DFT results

GaAlAs<sub>2</sub> (space group P-4m2) with 12.5% of the Al atoms replaced by Be (1.4×10²¹ cm⁻³) (ordered alloy host, periodically repeated neutral impurities of -42m point symmetry, r2SCAN lattice of the dopant-free host) was studied in DFT (r2SCAN) (remark: not checked against measurements), where its average bond length around Be equals 2.304 Å, its distance of Be from the ideal lattice position equals 0.00 Å and its ⟨d<sub>NN</sub>⟩ of the replaced atom in the pure host equals 2.454 Å.